DFT results

At the r2SCAN level, a neutral W-site vacancy (VW) in ordered W$_{0.5}$Mo$_{0.5}$Si$_2$ (Cmme) (36 atoms/cell) shows a mean density of states in a window of roughly ±0.4 eV centred on E$_F$ of 0.103 states/eV per atom.
According to PBE, a (100)-oriented TiVSi$_2$ surface (Immm) (6.8 Å thick layer) has a calculated bandgap of 0.0 eV.
According to PET-OMat-S (machine-learned potential), a neutral As-site vacancy (VAs) (next to 3 Al and 1 Ga) in GaAl$_2$As$_3$ (P3m1) (24-atom cell, μ$_i$ = μ$_i$(pure element)) has a formation energy E$_f$ of 3.5 eV.
At the PBEsol level, a (11$\bar{2}$0)-oriented IrCoSi$_4$ surface (R$\bar{3}$m) (7.7 Å thick layer) shows a mean density of states in a window of roughly ±0.2 eV centred on E$_F$ of 0.500 states/eV per atom.
According to LDA (VWN), W on the Mo site (WMo) in A15 Mo$_3$Si (Pm$\bar{3}$n) (16.7% W substitution) has a mean density of states in a window of roughly ±0.4 eV centred on E$_F$ of 0.474 states/eV per atom.
At the SCAN level, the (001) surface of rock-salt PbSe (Fm-3m) (12.2 Å film) shows a VBM depth below vacuum of 4.5 eV.
At the LDA level, a (001)-oriented rock-salt PbS surface (Fm$\bar{3}$m) (17.5 Å thick layer) shows an electron affinity χ of 3.8 eV. Experimentally, PbS (Fm-3m) has an electron affinity of 4.6 eV (300 K).
At the PBE level, the (001) surface plane of karrooite (MgTi$_2$O$_5$) (5.1 Å thick layer) shows a calculated direct gap E$_g$,dir of 3.087 eV. In the lab, bulk MgTi2O5 (pseudobrookite, Cmcm) shows a band gap of 3.4 eV.
According to PBE, Nb on the Ti site (NbTi) in ordered TiGa$_{0.25}$Al$_{0.75}$ (Pmmm) (1 out of 16) has a substitution energy E$_{sub}$ of 0.2 eV.
According to PBE, a (100)-oriented PdNiGe$_2$ surface (Pmn2$_1$) (7.1 Å thick layer) has an E$_{surf}$ of 1.2 J/m2.
At the LAK level, Bi on the Te site (BiTe) (next to 2 Mo and 1 Re) in MoReS$_2$Te$_2$ (Imm2) (25% Bi substitution) (remark: doubtful: the average over energy may be far from the value at the Fermi level itself, and can even change the other way) shows a mean density of states in a window of roughly ±0.4 eV centred on E$_F$ of 0.284 states/eV per atom.
According to PBE, a (11$\bar{2}$0)-oriented TiAl surface (P$\bar{6}$m2) (5.8 Å thick layer) has a nearest-neighbor distance averaged over all atoms of 2.710 Å, a height difference between the highest and lowest nuclei in the film of 4.186 Å and a shortest interatomic distance of 2.674 Å.
According to PBEsol, Ag$_2$CuAl (I$\bar{4}$m2) has a mean density of states in a window of roughly ±0.2 eV centred on E$_F$ of 0.312 states/eV per atom and a ⟨v$_F$⟩ of 9.997 10⁵ m/s.
At the LDA level, a neutral O-site vacancy (VO) in a sheet of PbO (O-rich environment, 36 atoms per supercell) (remark: doubtful: it includes the strain energy of another functional's geometry) shows a formation energy E$_f$ of 3.9 eV.
At the r2SCAN level, a neutral O-site vacancy (VO) in MgNiO$_2$ (R$\bar{3}$m) (28 atoms/cell) shows an average displacement of first-nearest-neighbor atoms away from the defect site of -0.013 Å and a max. displacement of host atoms of 0.130 Å.
According to PBE, ordered Ta$_{0.5}$Nb$_{1.5}$Se$_8$I (I222) (remark: doubtful: it includes the strain energy of another functional's geometry) has a formation energy from the elements of -0.6 eV/atom.